compound, method, "Zr–N distance in the transition state, breaking bond [angstrom]", "absolute value of the transition-state imaginary frequency, frozen slab [1/cm]", q_Bader(ads) at the TS [e], zero-point energy contribution to the forward activation barrier [eV]
reaction Zr(N(CH3)2)3(Cp)* → Zr(N(CH3)2)2(Cp)* + N(CH3)2* on Si-terminated ZrSi2(021) (axes c < a < b), rev-vdW-DF2, 3.18, 40, -0.15, 0.00